Crystal & Symmetry & Theory & Energy of mixing ΔE_mix (reference states: Li2Se and Na2Se, both in space group Fm-3m) [meV per atom] \\
\hline
NaLiSe & F-43m & LDA & 53.82 \\